DFT results

compound & symmetry & system & functional & vacuum work function [eV] \\
\hline
MgZr2N3 & Pnma & (001) surface, 14.3 Å film & hybrid DFT (HSE06) & 2.33 \\